{"formula": "SmTlSe2", "sg": "R-3m", "xc": "DFT-HSE06", "density of states within about 0.4 eV of the Fermi level [states/eV per atom]": 0.738, "spin polarisation near the Fermi level [%]": 64.66, "largest spin moment on one atom [μB]": 5.492}
{"formula": "Nb3VGa2C2", "sg": "P3m1", "case": "(11-20) surface, 7.7 Å film", "xc": "mBEEF", "remark": "doubtful: it includes the strain energy of another functional's geometry", "surface energy [J/m2]": 2.42}